First-principles data

cubic V2Dy2O7 [#227] by r2SCAN -> transmittance of daylight through a film 10 nm thick 78 %, plasmonic quality −ε1/ε2 at 633 nm 0.00, reflectance at 633 nm 21 %, contrast of the reflectance between polarisations at 633 nm 0 points, mean ε2 of the transitions between bands from 800 to 2500 nm 2.3, mean absorption of a small sphere in water from 700 to 1350 nm 1.36 μm² per μm³